Computed values

HSE06 on r2SCAN geometries gives an O atom (bonded to 1 Ga and 2 Zn; 3.68 Å from the defect) at interstitial H (charge -1; as H on metal; nearest metals Ga at 1.7 Å, Zn at 1.8 Å, Zn at 2.6 Å, In at 3.0 Å and Ga at 3.1 Å) in non-crystalline InGaZnO$_{4}$ formed by cooling at 270 kelvin per picosecond (remark: such values missed their lab check; a learned potential made the glass; usually not the lowest form at this charge; the sign means little, as η is near 1) a ¹⁷O NMR quadrupolar coupling parameter C_Q of 4.86 MHz.